formula & space group & functional & result & experimental value \\
\hline
cubic lanthana & - & hybrid DFT (HSE06) & formation energy -3.5 eV per atom & La2O3 (A-type, P-3m1): formation enthalpy = -1793.7 kJ/mol, or -3.7181 eV/atom (298 K) \\
W5B21 & P63/m & AM05 & atomic volume 8 Å3/atom & - \\